Simulation summary

trigonal In2Mg6Rh (space group P31m) / HSE12 (remark: doubtful) / average DOS within approximately ±0.4 eV of the Fermi level: 0.301 states/eV per atom
orthorhombic CdHg3S2Te2 (space group Amm2), neutral S antisite on the Hg site (S_Hg) (site 2 of 2), relative to the pure elements, supercell of 32 atoms / PBEsol / formation energy E_f: 1.59 eV